With r²SCAN, we obtain for rhombohedral Ba₃WO₃(BO₃)₂ in R3m, no. 160 a total magnetic moment per atom of 0.00 μB per atom.

Calculations on A15 Nb₃Rh with GGA-PBE yield a total magnetic moment per atom of 0.00 μB per atom.

Calculations on orthorhombic Te₂SO₇ in Pmn2₁, no. 31 with r²SCAN+rVV10 yield a total magnetic moment per atom of 0.00 μB per atom.

With r²SCAN, we obtain for monoclinic Cu₂SiTe₃ in Cc, no. 9 a total magnetic moment per atom of 0.00 μB per atom.

With r²SCAN, we obtain for hexagonal MnPtAl in P6₃/mmc, no. 194 a total magnetic moment per atom of 1.34 μB per atom.

Calculations on tetragonal ordered Ta₃.₅Nb₀.₅S in P4/nmm, no. 129 with r²SCAN+rVV10 yield a total magnetic moment per atom of 0.00 μB per atom.

Calculations on antiperovskite Cr₃GaN with GGA-PBEsol yield a total magnetic moment per atom of 0.00 μB per atom.

Calculations on orthorhombic CaMnSb₂ in Pnma, no. 62 with r²SCAN yield a total magnetic moment per atom of 0.00 μB per atom.